Calculated properties

crystal & system & functional & remark & result \\
\hline
α-cristobalite SiO2(101) with 4.9 single silanols per nm² & O atom (in C6H18HfMgN3O; bonded to Hf and Mg; accepting an H bond from O) of the adsorbed product of the step Mg-O-H* + Hf(NMe2)4 → Mg-O-Hf(NMe2)3* + HNMe2 (earlier: MgCp2 binds at O-H and loses Cp as CpH, then H2O replaces the grafted group's Cp with OH, releasing CpH), coverage 0.61 per nm² & PBEsol ΔSCF on r2SCAN+rVV10 geometries & not checked against measurements; the product may have lower forms & ΔBE(O 1s) vs. gas-phase H$_2$O (reference O bonded to 2 H) -4.41 eV \\
O_i in low-density a-InGaZnO$_4$ (ρ = 5.53 g/cm³) & at a site where it rests at charge 0 as a peroxide ion, with O bonded to In at 2.29 Å, In at 2.29 Å, and O bonded to In at 2.12 Å, In at 2.22 Å, In at 2.31 Å, Fermi level at the conduction band minimum, against ½O2 & HSE & a learned potential made the glass; not checked against measurements, and a related check on crystals missed; a single hole may be bound too weakly; one site in one model & E$_f$ (q = -1) 0.24 eV \\
substrate-free HfO$_2$ film with a thickness of 8 cation layers, cut parallel to the (110) plane of the polar Pca21 crystal & polar c axis, coverage of 3 NH$_3$ per 36 Å² on each face & PBEsol on r2SCAN+rVV10 geometries & not checked against measurements & specific surface energy (mean of both faces, relative to the crystal and free NH3 at 0 K) 0.20 J/m^2; relative energy ΔE taking the bulk m-phase (P21/c) and isolated NH$_3$ at 0 K as zero 116.0 meV per cation; parent-crystal ΔE vs. bulk monoclinic (P21/c) 60.0 meV per cation; average adsorption energy E$_{ads}$ per NH$_3$ molecule, referenced to the clean slab (negative if favourable) -1.128 eV \\
Si(100)-(2×1), with one Cl on each dimer atom & one impact of a neutral 15 eV Ar atom, incident along the normal, aimed at a point 0.1 Å from the highest atom, which is Cl, on a line that passes 0.10 Å from Cl 1.9 Å above the top and 0.67 Å from Si at the top, slab at 0 K, depths below the host's highest atom, negative above it & r2SCAN molecular dynamics & one trajectory, not a mean & slab KE at t = 1.3 fs 0.00 eV; slab KE at t = 8.9 fs 0.00 eV; slab KE at t = 16.6 fs 0.02 eV; slab KE at t = 25.1 fs 0.91 eV; slab KE at t = 29.6 fs 3.31 eV; slab KE at t = 62.1 fs 9.75 eV \\
isolated Mo adatom on one Pd layer pseudomorphic with Ru(0001) & - & GGA-PBEsol & the same calculation in r2SCAN+rVV10 missed its lab check on metal adatoms; functionals disagree on its spin; the added element's arrangement is assumed & energy of adsorption from the free atom (negative for stable adsorption) -3.440 eV \\